Calculations on Bi1 Ge1 Se2 Y4 (space group #65) with GAM (remark: doubtful: it includes the strain energy of another functional's geometry) yield an energy relative to the P2/m order of -28.64 meV/atom.
Calculations on C4 Nb1 W2 Zr1 (space group #74) (Imma order with 46% unlike pairs) with SCAN+rVV10 (remark: doubtful: it includes the strain energy of another functional's geometry) yield an energy relative to the P2/m order of 0.147 meV/atom.